Calculations on electrons in the conduction band of trigonal Ba3SrSn2O6 (P-3m1, #164) with HSE06 + spin-orbit coupling yield a S (600 K, doping 1e+18 cm⁻³) of -603 uV/K, a S (600 K, doping 1e+19 cm⁻³) of -406 uV/K, a S (600 K, doping 1e+20 cm⁻³) of -220 uV/K and a S (600 K, doping 1e+21 cm⁻³) of -104 uV/K.
With HSE06 + spin-orbit coupling, we obtain for mobile holes (h⁺) in orthorhombic tetraindium tritelluride (Pnnm, #58) a S (600 K, doping 1e+18 cm⁻³) of 391 uV/K, a S (600 K, doping 1e+19 cm⁻³) of 237 uV/K, a S (600 K, doping 1e+20 cm⁻³) of 108 uV/K and a S (600 K, doping 1e+21 cm⁻³) of 37 uV/K.
With r2SCAN + spin-orbit coupling, we obtain for electrons in BaYAuTe2Se (Cmcm) (remark: The undoped crystal's own electrons and holes change the coefficient by 10 μV/K or more up to 10¹⁸ per cm³ at 900 K, and the second set's often at heavier doping and lower temperature too. Those values hang on the gap, and on giving electrons and holes the same relaxation time. r2SCAN usually makes a gap too narrow. HSE06 gives these bands a gap of 1.18 eV) a S (600 K, doping 1e+18 cm⁻³) of -552 uV/K, a S (600 K, doping 1e+19 cm⁻³) of -356 uV/K, a S (600 K, doping 1e+20 cm⁻³) of -175 uV/K and a S (600 K, doping 1e+21 cm⁻³) of -59 uV/K.
With r2SCAN + spin-orbit coupling, we obtain for electrons in the conduction band of monoclinic silicon pyrophosphate (P2_1/c, #14) a S (600 K, doping 1e+18 cm⁻³) of -499 uV/K, a S (600 K, doping 1e+19 cm⁻³) of -303 uV/K and a S (600 K, doping 1e+20 cm⁻³) of -125 uV/K.
With HSE06 + spin-orbit coupling, we obtain for mobile holes (h⁺) in monoclinic BaTiGe2O7 (C2, #5) a S (600 K, doping 1e+18 cm⁻³) of 742 uV/K, a S (600 K, doping 1e+19 cm⁻³) of 544 uV/K, a S (600 K, doping 1e+20 cm⁻³) of 348 uV/K and a S (600 K, doping 1e+21 cm⁻³) of 171 uV/K.
With r2SCAN + spin-orbit coupling, we obtain for electrons in the conduction band of orthorhombic tungsten difluoride dioxide (Pmc2_1, #26) a S (600 K, doping 1e+18 cm⁻³) of -615 uV/K, a S (600 K, doping 1e+19 cm⁻³) of -417 uV/K, a S (600 K, doping 1e+20 cm⁻³) of -219 uV/K and a S (600 K, doping 1e+21 cm⁻³) of -49 uV/K.
With r2SCAN + spin-orbit coupling, we obtain for electrons in Lu3AlO6 (R-3) a S (600 K, doping 1e+18 cm⁻³) of -467 uV/K, a S (600 K, doping 1e+19 cm⁻³) of -272 uV/K, a S (600 K, doping 1e+20 cm⁻³) of -102 uV/K and a S (600 K, doping 1e+21 cm⁻³) of -65 uV/K.
With HSE06 + spin-orbit coupling, we obtain for electrons in RbF·H2O (Pnma) a S (600 K, doping 1e+18 cm⁻³) of -495 uV/K, a S (600 K, doping 1e+19 cm⁻³) of -299 uV/K and a S (600 K, doping 1e+20 cm⁻³) of -124 uV/K.
Calculations on electrons in the conduction band of monoclinic Pt2GeO6 (C2/m, #12) with HSE06 + spin-orbit coupling yield a S (600 K, doping 1e+18 cm⁻³) of -606 uV/K, a S (600 K, doping 1e+19 cm⁻³) of -409 uV/K, a S (600 K, doping 1e+20 cm⁻³) of -222 uV/K and a S (600 K, doping 1e+21 cm⁻³) of -102 uV/K.
With r2SCAN + spin-orbit coupling, we obtain for holes in NdAgPb (P63mc) (remark: The undoped crystal's own electrons and holes change the coefficient by 10 μV/K or more up to 10²⁰ per cm³ at 300 K, up to 10²⁰ at 600 K and up to 10²⁰ at 900 K, and the second set's often at heavier doping and lower temperature too. Those values, of which some even have their sign reversed, hang on the overlap, and on giving electrons and holes the same relaxation time. r2SCAN can close a real gap. In the DFT code and without spin-orbit coupling, HSE06 gives these bands no gap) a S (600 K, doping 1e+18 cm⁻³) of -31 uV/K, a S (600 K, doping 1e+19 cm⁻³) of -31 uV/K, a S (600 K, doping 1e+20 cm⁻³) of -26 uV/K and a S (600 K, doping 1e+21 cm⁻³) of 28 uV/K.
Calculations on electrons in In2TeO6 (P321) with HSE06 + spin-orbit coupling yield a S (600 K, doping 1e+18 cm⁻³) of -406 uV/K, a S (600 K, doping 1e+19 cm⁻³) of -216 uV/K and a S (600 K, doping 1e+20 cm⁻³) of -70 uV/K.
With r2SCAN + spin-orbit coupling, we obtain for electrons in the conduction band of hR6-calcium disilicide (remark: The undoped crystal's own electrons and holes change the coefficient by 10 μV/K or more up to 10²¹ per cm³ at 300 K, up to 10²¹ at 600 K and up to 10²¹ at 900 K, and the second set's often at heavier doping and lower temperature too. Those values hang on the overlap, and on giving electrons and holes the same relaxation time. r2SCAN can close a real gap. HSE06 gives these bands no gap) a S (600 K, doping 1e+18 cm⁻³) of -20 uV/K, a S (600 K, doping 1e+19 cm⁻³) of -20 uV/K, a S (600 K, doping 1e+20 cm⁻³) of -20 uV/K and a S (600 K, doping 1e+21 cm⁻³) of -15 uV/K.